Calculations on double perovskite Ba2ScNbO6 in No. 225 with GGA-PBEsol yield an E_f of -3.24 eV/atom. Calculations on AlInAu2Sb4 in No. 16 with GGA-PBEsol yield a density of states within about 0.2 eV of the Fermi energy of 0.504 states/eV per atom.